Computed values

| compound | space group | case | theory | remark | isotropic ²⁹Si hyperfine coupling a [MHz] | axial ²⁹Si hyperfine coupling b (A∥ = a + 2b) [MHz] |
|---|---|---|---|---|---|---|
| 4H-SiC | P6_3mc | boron–phosphorus defect pair (B_C–P_C), 4H polytype, charge +1, spin 1/2, on the quasi-cubic site of C and the quasi-cubic site of C, about C1 symmetry, nucleus: Si with 3 C at 1.88 to 1.89 Å and 1 B at 1.94 Å, 1.94 Å from the atom with the most spin, mean of 2 alike | DD-PBE0 on HSE06 geometries | the isotropic part lacks core polarization | 16.0 | 0.37 |
| Si-I | - | gallium–sulfur defect pair (Ga_Si–S_Si), charge 0, spin 1/2, about C3v symmetry, nucleus: Si with 3 Si at 2.35 Å and 1 S at 2.39 Å, with the most spin, mean of 3 alike | r²SCAN on HSE06 geometries | probably depends on the cell's size; the isotropic part lacks core polarization | -40.1 | -11.3 |